Compound; Space group; System; Method; Remark; Calculated E_gap [eV]
Hf3ZrS4Te4; Pm; -; HSE06+D3(BJ); -; 0.0
trirutile Ta2VO6; -; (100) slab, 9.5 Å thin film; HSE06 hybrid DFT; not the ground state; 1.4
YCu2Si2; -; (100) film, about 8 Å thick, with Ni for the outermost Cu; HISS; -; 0.0
MgLaY; I4mm; -; OFR2; -; 0.0
trigonal TiRu3Al2; P-3m1, No. 164; (10-10) slab, 11.1 Å thin film; AM05; -; 0.0
monoclinic ordered Cd0.4Zn0.6S; Cm, No. 8; -; HSE06 hybrid DFT; -; 2.6
Ba2SiGeTe6; P1; -; HSEsol; -; 1.0
cubic lithium sulfide; -; (110) slab, 16.0 Å thin film; vdW-DF; -; 3.7